At the RPBE ΔSCF on r2SCAN+rVV10 geometries level, a surface Cu atom (bonded to H and 9 Cu, and to Si of the adsorbate; level with the adsorbate-free surface's top heavy atom; one of 2 alike) beside intact adsorbed SiH2(NEt2)2 on bare Cu(111) (coverage 0.67 per nm²) (remark: its lab check passed, but had no case like this) shows a Cu 2p3/2 core-level binding energy relative to E_F (calibrated against one experimental peak) of 933.27 eV and a Cu 2p3/2 CLS relative to the substrate component of 0.46 eV.